Calculated properties

- CaS (100) [Fm-3m] covered by ScGe2 (021) [Cmcm]: r²SCAN+rVV10 with HSE06 band edges (remark: this method failed a lab check: a barrier's change between two metals on one substrate) E_c − E_F at the interface 1.61 eV, E_F − E_v at the interface 1.78 eV
- Rh contact to Ge (100): r²SCAN with HSE06 band edges E_c − E_F at the interface 0.656 eV, E_F − E_v at the interface -0.00333 eV [experimental value: Rh on Ge: Schottky barrier for electrons 0.4 eV (300 K, n-type, highest reported value)]
- Ba2PbO4 (001) [I4/mmm] covered by FeAl3Si2 (001) [Pbcn]: r²SCAN+rVV10 with HSE06 band edges (remark: this method failed a lab check: a barrier's change between two metals on one substrate) E_c − E_F at the interface -0.159 eV, E_F − E_v at the interface 2.57 eV
- CuAlS2 (101) [I-42d] covered by Al (111) [Fm-3m]: r²SCAN+rVV10 with HSE06 band edges (remark: this method failed a lab check: a barrier's change between two metals on one substrate) E_c − E_F at the interface 1.53 eV, E_F − E_v at the interface 1.61 eV
- Fm-3m Al(100) on Pna21 ZnCl2(110): r²SCAN+rVV10 with HSE06 band edges (remark: this method failed a lab check: a barrier's change between two metals on one substrate) E_c − E_F at the interface 1.88 eV, E_F − E_v at the interface 3.69 eV
- BaTiO3 (010) [Amm2] covered by FeCo (110) [Pm-3m]: r²SCAN+rVV10 with HSE06 band edges (remark: this method failed a lab check: a barrier's change between two metals on one substrate) E_c − E_F at the interface 0.125 eV, E_F − E_v at the interface 3.39 eV
- LaAlO3 (0001) [R-3c] covered by Ru (0001) [P63/mmc]: r²SCAN+rVV10 with HSE06 band edges (remark: this method failed a lab check: a barrier's change between two metals on one substrate) E_c − E_F at the interface 1.65 eV, E_F − E_v at the interface 3.59 eV
- SnF4 (001) [I4/mmm] covered by YP (100) [Fm-3m]: r²SCAN+rVV10 with HSE06 band edges (remark: this method failed a lab check: a barrier's change between two metals on one substrate) E_c − E_F at the interface 0.0276 eV, E_F − E_v at the interface 5.52 eV